First-principles data

crystal, system, theory, remark, result
SiO2/Al0.25Ga0.75N structure with polar interfaces, "Ga dangling bond (backed by three N) (charge 0; spin moment 1 μB; 0.5 Å into the Al0.25Ga0.75N from the interface at the metal face (0001) of Al0.25Ga0.75N; nearest its centre are Ga at 0.0 Å, N at 2.0 Å and N at 2.0 Å) in a stack", PBEsol on HSE06 geometries, atoms' shifts narrowly missed their lab check; one small model of the interface, "initial-state Ga 2p binding-energy shift caused by the defect (mean over 2 atoms 3.3 Å from the defect's centre, the lower in value of 2 sorts there) -0.02 eV; initial-state Ga 2p binding-energy shift caused by the defect (mean over 3 atoms 3.3 Å from the defect's centre, the higher in value of 2 sorts there) 0.03 eV; initial-state N 1s binding-energy shift caused by the defect (one atom 3.4 Å from the defect's centre) 0.02 eV; initial-state O 1s binding-energy shift caused by the defect (one atom 3.4 Å from the defect's centre) 0.04 eV; initial-state Si 2p binding-energy shift caused by the defect (one atom 3.4 Å from the defect's centre) 0.06 eV"
amorphous Al2O3 film on amorphous In3GaZn2O8, "O vacancy with added NH (charge +6; 0.6 Å into the amorphous In3GaZn2O8 from the interface; nearest its centre are H at 0.5 Å, N at 0.5 Å and O at 1.6 Å) in a stack", PBEsol on HSE06 geometries, atoms' shifts narrowly missed their lab check; one small model of the interface; includes a wider rearrangement of the stack; an unsure alignment; atoms move off their sites; the passivant doesn't stay bonded at the defect, initial-state Ga 2p binding-energy shift caused by the defect (one atom 3.4 Å from the defect's centre) 0.63 eV; initial-state Al 2p binding-energy shift caused by the defect (one atom 3.5 Å from the defect's centre) 0.19 eV; initial-state O 1s binding-energy shift caused by the defect (one atom 3.6 Å from the defect's centre) 1.56 eV; initial-state O 1s binding-energy shift caused by the defect (one atom 3.7 Å from the defect's centre) 1.08 eV
pseudomorphic Al0.25Ga0.75N layer on a GaN(0001) substrate, "N vacancy (charge +1; 1.0 Å into the Al0.25Ga0.75N from the interface at the Ga face (0001) of GaN; nearest its centre are Ga at 2.0 Å, Ga at 2.0 Å and Ga at 2.0 Å) in a stack", PBEsol on HSE06 geometries, atoms' shifts narrowly missed their lab check; one small model of the interface; the alloy is an ordered stand-in, initial-state Ga 2p binding-energy shift caused by the defect (mean over 4 atoms 2.0 Å from the defect's centre) 0.94 eV; initial-state N 1s binding-energy shift caused by the defect (mean over 5 atoms 3.1 Å from the defect's centre) 0.48 eV; initial-state N 1s binding-energy shift caused by the defect (mean over 7 atoms 3.2 Å from the defect's centre) 0.46 eV; initial-state Al 2p binding-energy shift caused by the defect (one atom 3.2 Å from the defect's centre) 0.33 eV